DFT results

A (111)-oriented surface of FeIr$_{3}$ (space group Pm$\bar{3}$m) (8.7 Å film) was studied in PET-MAD-S 1.6 (machine-learned potential), where its surface energy γ equals 2.62 J/m^2.

The (001) surface of SnGeO4 (space group P2/c) (7.6 Å film) was studied in GGA-PBE, where its surface energy γ equals 1.36 J/m^2.

Within GGA-PBE, a (010)-oriented surface of IrCu$_{5}$Al$_{4}$ (space group C2/m) (8.0 Å film) (remark: doubtful: it includes the strain energy of another functional's geometry) is found to have a surface energy γ of 1.27 J/m^2.

The (100) surface of Mg5SSe3Te (space group Imm2) (6.4 Å film) was studied in AM05 (remark: doubtful: it includes the strain energy of another functional's geometry), where its surface energy γ equals 0.49 J/m^2.

Within PET-OMAD-S (machine-learned potential), the (100) surface of ZrSiS (space group P4/nmm) (8.9 Å film) is found to have a surface energy γ of 1.76 J/m^2.

The (010) surface of TiPdSi2 (space group Pmc21) (9.6 Å film) was studied in GGA-PBE, where its surface energy γ equals 1.27 J/m^2.

The (11-20) surface of Ca2NCl (space group R-3m) (9.0 Å film) was studied in GGA-PBEsol, where its surface energy γ equals 1.05 J/m^2.

Within PET-OMAD-S (machine-learned potential), a (100)-oriented surface of MnP-type palladium monosilicide (8.4 Å film) is found to have a surface energy γ of 1.68 J/m^2.

A (100)-oriented surface of Pb$_{2}$CdAs$_{2}$ (space group Cmc2$_{1}$) (6.7 Å film) was studied in GGA-PBE, where its surface energy γ equals 0.40 J/m^2.

Within rigid-ion Morse (force field), a (100)-oriented surface of beta-copper aluminum oxide (5.2 Å film) is found to have a surface energy γ of 2.11 J/m^2.

Within EAM (force field), a (10$\bar{1}$0)-oriented surface of nickel monoaluminide (NiAl) (space group R$\bar{3}$m) (7.0 Å film) is found to have a surface energy γ of 1.78 J/m^2.

A (010)-oriented surface of silicon carbide (SiC) (space group Cm) (5.8 Å film) was studied in non-SCC DFTB (tight binding), where its surface energy γ equals 0.29 J/m^2. Experiment gives SiC (hexagonal, P63mc) a mean surface energy of 3 J/m².

The (100) surface of rutile SnO2 (space group P42/mnm) (12.1 Å film) was studied in rigid-ion Morse (force field), where its surface energy γ equals 2.20 J/m^2.

Within GGA-PBEsol, the (001) surface of LiInO2 (space group I41/amd) (9.3 Å film) is found to have a surface energy γ of 0.88 J/m^2.

Within PET-OMat-S (machine-learned potential), a (110)-oriented surface of scandium monogermanide (ScGe) (space group Cmcm) (11.1 Å film) is found to have a surface energy γ of 1.49 J/m^2.

Within RPBE, a (110)-oriented surface of CsKS (space group F$\bar{4}$3m) (10.9 Å film) is found to have a surface energy γ of 0.18 J/m^2.

A (110)-oriented surface of NiCuAl$_{2}$ (space group P4/mmm) (4.1 Å film) was studied in DFT-LDA (remark: doubtful: it includes the strain energy of another functional's geometry), where its surface energy γ equals 1.65 J/m^2.

A (100)-oriented surface of Ca$_{2}$Au$_{2}$Pb (space group P4/mbm) (11.7 Å film) was studied in PBE+D3 (remark: doubtful: it includes the strain energy of another functional's geometry), where its surface energy γ equals 1.16 J/m^2.

Within MACE-MPA-0 (machine-learned potential), the (10-10) surface of Fe2P-type Pt2Ge (space group P-62m) (17.7 Å film) is found to have a surface energy γ of 1.25 J/m^2.

Within PET-OMat-S (machine-learned potential), the (11-20) surface of In3Ga2AsSb4 (space group R3m) (4.5 Å film) is found to have a surface energy γ of 0.32 J/m^2.

Within PET-OMat-S (machine-learned potential), a (11$\bar{2}$0)-oriented surface of Sn$_{2}$PbSeTe$_{2}$ (space group P3m1) (6.6 Å film) is found to have a surface energy γ of 0.34 J/m^2.

The (11-20) surface of Cs2NaBr3 (space group P-3m1) (4.7 Å film) was studied in PET-OMat-S (machine-learned potential), where its surface energy γ equals 0.10 J/m^2.

A (110)-oriented surface of magnesium silicide (Mg$_{2}$Si) (space group Fm$\bar{3}$m) (6.7 Å film) was studied in r2SCAN+D3(BJ) (remark: doubtful: it includes the strain energy of another functional's geometry), where its surface energy γ equals 1.12 J/m^2.

Within GGA-PBE, a (110)-oriented surface of TaRuCoAl (space group P4mm) (4.4 Å film) is found to have a surface energy γ of 1.98 J/m^2.

Within MACE-MPA-0 (machine-learned potential), the (100) surface of Ru3Ga (space group I4/mmm) (5.6 Å film) is found to have a surface energy γ of 2.21 J/m^2.

Within GGA-PBEsol, a (001)-oriented surface of rock-salt niobium carbide (space group Fm$\bar{3}$m) (13.5 Å film) (remark: doubtful: it includes the strain energy of another functional's geometry) is found to have a surface energy γ of 1.83 J/m^2. In the lab, NbC (Fm-3m) shows a mean surface energy of 2.35 J/m².

A (100)-oriented surface of zirconium titanate (ZrTiO$_{4}$) (space group Pmma) (7.8 Å film) was studied in LDA+U (remark: doubtful: it includes the strain energy of another functional's geometry), where its surface energy γ equals 1.09 J/m^2.

Within PET-MAD-S 1.6+D3(BJ) (machine-learned potential), the (11-20) surface of CdHgTe2 (space group R3m) (9.4 Å film) is found to have a surface energy γ of 0.34 J/m^2.

Within r²SCAN, a (0001)-oriented surface of ReFe$_{3}$ (space group P6$_{3}$/mmc) (4.0 Å film) (remark: doubtful: it includes the strain energy of another functional's geometry) is found to have a surface energy γ of 2.51 J/m^2.

Within DFT-LDA, the (100) surface of cubic GeTe (space group Fm-3m) (6.0 Å film) (remark: doubtful: it includes the strain energy of another functional's geometry) is found to have a surface energy γ of 0.26 J/m^2.

Within GGA-PBE, a (001)-oriented surface of FePdSi$_{2}$ (space group P2$_{1}$) (9.3 Å film) (remark: doubtful) is found to have a surface energy γ of 1.55 J/m^2.

A (110)-oriented surface of indium phosphide (InP) (8.4 Å film) was studied in GGA-PBEsol (remark: doubtful: it includes the strain energy of another functional's geometry), where its surface energy γ equals 0.67 J/m^2. Experimentally, it has a surface energy of 0.86 J/m² (single crystal, (110) face, indentation bend fracture).